DFT results

Au5Sc in #12 / DFT (r2SCAN) / formation energy -0.4 eV per atom
InSb2Se in Cm / r²SCAN+rVV10 / elastic constant (C44) 15.2 GPa / elastic constant (C55) 22.6 GPa / elastic constant (C66) 24.3 GPa / elastic constant (C15) 11.2 GPa / elastic constant (C25) -0.1 GPa / elastic constant (C35) 23.1 GPa
Mo13P9Sc in #187 / DFT (r2SCAN) / mean Bader basin volume (Sc) 10.7 Å³ / mean Bader basin volume (Mo) 14.1 Å³ / mean Bader basin volume (P) 15.4 Å³
NbPTc in #62 / DFT (r2SCAN) / states at the Fermi level 0.67 per eV per atom